Simulation summary

CuInPd2(11-20) slab in #156, t_film = 4.4 Å; HISS; DOS within ~0.2 eV of E_F: 0.636 states/eV per atom
HfTe(11-20) slab in #187, t_film = 11.1 Å; r2SCAN+SOC; DOS within ~0.2 eV of E_F: 0.365 states/eV per atom
VNiGe in P21/m; HSE06; DOS within ~0.2 eV of E_F: 0.386 states/eV per atom
Ag3Pt2(10-11) slab in #166, t_film = 7.2 Å; MS-PBEl; DOS within ~0.2 eV of E_F: 0.518 states/eV per atom
IrLaOSb(100) slab in #129, t_film = 8.4 Å; HSE06; DOS within ~0.2 eV of E_F: 0.174 states/eV per atom
Ru4Ni in Immm; r2SCAN+rVV10; DOS within ~0.2 eV of E_F: 0.907 states/eV per atom
Si4W3 in #139; BLYP; DOS within ~0.2 eV of E_F: 0.186 states/eV per atom
Cu2Si2Zr(100) slab in #139, t_film = 7.4 Å; PBEsol; DOS within ~0.2 eV of E_F: 0.558 states/eV per atom
AlBaPd2(100) slab in #59, t_film = 6.5 Å; PBEsol; DOS within ~0.2 eV of E_F: 0.491 states/eV per atom
Al3Ca2 in #43; TASK; DOS within ~0.2 eV of E_F: 0.418 states/eV per atom
HfNiSi2Ta(010) slab in #12, t_film = 7.6 Å; r2SCAN+rVV10; DOS within ~0.2 eV of E_F: 0.604 states/eV per atom
Sc3Zr in #187; TM; DOS within ~0.2 eV of E_F: 1.902 states/eV per atom; average Fermi velocity: 1.973 10⁵ m/s
Ti2VSn in P4/mmm; LDA; DOS within ~0.2 eV of E_F: 0.810 states/eV per atom; average Fermi velocity: 2.972 10⁵ m/s
AlNi4(001) slab in #74, t_film = 17.8 Å; r2SCAN; DOS within ~0.2 eV of E_F: 0.696 states/eV per atom; spin polarization near the Fermi level: -44.99 %; maximum local spin moment: 0.575 μB
AlNi5(010) slab in #59, t_film = 11.1 Å; r2SCAN; DOS within ~0.2 eV of E_F: 0.892 states/eV per atom; spin polarization near the Fermi level: -52.15 %; maximum local spin moment: 0.618 μB
CoGeSn(110) slab in #216, t_film = 6.2 Å; r2SCAN (remark: doubtful: the k-mesh, or the interpolation on it, may be too coarse); DOS within ~0.2 eV of E_F: 0.702 states/eV per atom
Cu3Sn(10-10) slab in #194, t_film = 14.3 Å; r2SCAN; DOS within ~0.2 eV of E_F: 0.348 states/eV per atom
Sc4SiTe3(100) slab in #139, t_film = 5.7 Å; r2SCAN; DOS within ~0.2 eV of E_F: 0.566 states/eV per atom
Cu8P(100) slab in #139, t_film = 11.3 Å; PBEsol; DOS within ~0.2 eV of E_F: 0.342 states/eV per atom
CuGeSr(110) slab in #109, t_film = 12.1 Å; SG4; DOS within ~0.2 eV of E_F: 0.629 states/eV per atom
Hf2Ni4ZnIn, (10-10) film, about 7 Å thick; PBEsol; DOS within ~0.2 eV of E_F: 0.594 states/eV per atom
FeGa3Nb2(10-10) slab in #194, t_film = 4.4 Å; PBEsol; DOS within ~0.2 eV of E_F: 0.729 states/eV per atom; spin polarization near the Fermi level: 13.38 %; maximum local spin moment: 1.516 μB
Ag2AlY in #225; LDA (VWN); DOS within ~0.2 eV of E_F: 0.383 states/eV per atom; average Fermi velocity: 6.668 10⁵ m/s
Au4Cu(101) slab in #139, t_film = 5.7 Å; LDA; DOS within ~0.2 eV of E_F: 0.279 states/eV per atom